Calculated properties

NdCd(100) (Pm3̄m)/Cs₂S(100) (Pnma) interface; r2SCAN+rVV10; shortest interfacial contact distance: 2.76 Å; interfacial dipole: 2.83 eV
crystalline ZrC electrode on Al₂O₃, with 4.5 O/nm² at the interface; r2SCAN with HSE06 band edges (remark: a learned potential made the glass; doubtful); p-SBH: 4.706 eV
largely disordered Ag₃La electrode on ZrO₂; r2SCAN (remark: a learned potential made the glass); Φ_m,vac (separated metal slab): 2.800 eV; ideal work of separation with unrelaxed surfaces: 2.795 J/m2
CdS(110) (F4̄3m) grown on InAs(110) (F4̄3m); HSE06 (remark: this method missed its lab check); conduction band discontinuity ΔE_c (positive if higher in CdS): 0.47 eV
amorphous Tm0.8Ti0.2O1.6 on GaN; dielectric-dependent PBE0 (remark: a learned potential made the glass; 4f levels left out); calculated E_g of the dielectric: 5.598 eV
Ag(111) on BaWO4(001) (scheelite structure); r2SCAN+rVV10; interlayer distance at the interface: 2.55 Å
crystalline Pt electrode on ZrO₂, with 2 O/nm² at the interface; r2SCAN with HSE06 band edges (remark: a learned potential made the glass; doubtful); p-SBH: 2.256 eV
BeO(101̄0) (P6₃mc)/IrO₂(101) (P4₂/mnm) interface; r2SCAN+rVV10 (remark: an idealized interface; this method failed its lab check); ion-relaxed inverse interfacial capacitance C_i⁻¹: 0.3 m²/F; extra SiO₂-equivalent thickness with electronic and lattice screening: 0.1 Å
MgS0.5Te0.5/InAs0.9375Sb0.0625 on MgS0.5Te0.5(110); HSE06+SOC; valence band discontinuity ΔE_v (positive if higher in MgS₀.₅Te₀.₅): -1.131 eV; calculated E_g(MgS₀.₅Te₀.₅): 2.857 eV; calculated E_g(InAs₀.₉₃₇₅Sb₀.₀₆₂₅): 0.225 eV
NbSi2 on GaSb(001); r2SCAN; interface energy: 1.39 J/m2
Cu₃Au(111)/1L-MoSe₂ contact; r2SCAN+rVV10 with HSE06 band edges (remark: this method failed a lab check: a barrier's change between two contacts, against spectra); n-SBH: 0.614 eV; p-SBH: 1.191 eV
Pd₇Se₂(100) (P2₁/c)/Li₂O(111) (Fm3̄m) Schottky contact; r2SCAN+rVV10 with HSE06 band edges (remark: this method failed a lab check: a barrier's change between two metals on one substrate); n-SBH: 4.62 eV; p-SBH: 2.04 eV
CrGeTe₃(0001) (R3̄) grown on AgScSe₂(101̄0) (P3̄m1); r2SCAN+rVV10 with HSE06 band edges; valence band discontinuity ΔE_v (positive if higher in CrGeTe₃): 0.63 eV
Ti₂AlC(0001) (P6₃/mmc)/Si₃N₄(101̄0) (P31c) interface; r2SCAN+rVV10; shortest interfacial contact distance: 2.06 Å; interfacial dipole: -1.13 eV
AlGaN (Al fraction 0.8125)/InAlN (In fraction 0.1875) heterostructure, (0001) orientation, at the in-plane lattice constant of GaN; HSE06+SOC; conduction band discontinuity ΔE_c (positive if higher in In₀.₁₈₇₅Al₀.₈₁₂₅N): -0.736 eV; calculated E_g(Al₀.₈₁₂₅Ga₀.₁₈₇₅N): 4.669 eV; calculated E_g(In₀.₁₈₇₅Al₀.₈₁₂₅N): 3.668 eV
CdZnTe₂(110) contacted by Er; r2SCAN; interface energy: -2.10 J/m2